{"formula": "baddeleyite-type hafnium dioxide", "case": "osmium-for-hafnium substitution, charge state +3, total spin 1/2, approximate point group C1", "xc": "DD-PBE0 on HSE06 geometries", "total hafnium spin population [electrons]": 0.01, "total oxygen spin population [electrons]": 0.33, "total osmium spin population [electrons]": 0.66}